First-principles data

compound & symmetry & method & magnetic moment [μB/atom] \\
\hline
BaCdSb2 & P4/nmm & r2SCAN+rVV10 & 0.00 \\